| Formula | Space group | Case | Functional | Remark | Ordinary low-field Hall coefficient RH for B ∥ a at 295 K (negative for electrons) [×10⁻¹⁰ m³/C] | low-field ordinary Hall coefficient RH at 295 K for B ∥ c [×10⁻¹⁰ m³/C] | low-field ordinary Hall constant at 295 K, averaged over field directions (positive if hole-like) [×10⁻¹⁰ m³/C] |
|---|---|---|---|---|---|---|---|
| ZrCo2Si2 | No. 139 | structure optimized with r2SCAN | PBEsol + Boltzmann transport with a constant relaxation time | the same calculation in r2SCAN missed its lab check on Hall coefficients for a constant mean free path | 1.53 | 1.76 | 1.60 |